Simulation summary

[r²SCAN+rVV10] wurtzite GaN with Si on 6.25% of the cation sites and compensating vacancies on 2.08% of the cation sites, stress-free, one quasi-random Ga44Si3N48 cell, uniform polarization reversal through the layered hexagonal structure: volume per cation site at the transition state = 21.90 Å^3, (c/a)_TS = 1.438, computed band gap E_g (at the transition state) = 1.77 eV